Computed values

H2S at the mono-H-terminated Si(111) surface, one H per topmost Si, 0.87 intact molecules per nm² / r2SCAN+rVV10 / minimum nonbonded S(ads)···H(surf) distance: 2.93 angstrom / maximum change in S–H bond length upon adsorption: 0.002 angstrom
thiophene adsorbed on α-cristobalite SiO2(101) with 2.4 OSiMe3 and 2.4 OH per nm², 0.61 intact molecules per nm² / r2SCAN+rVV10 (remark: one of several forms of this termination) / minimum nonbonded S(ads)···H(surf) distance: 2.80 angstrom
H2S on C(100)-(2×1):H with one H per dimer carbon, 0.99 intact molecules per nm² / r2SCAN+rVV10 / minimum nonbonded S(ads)···H(surf) distance: 2.84 angstrom / maximum change in S–H bond length upon adsorption: 0.001 angstrom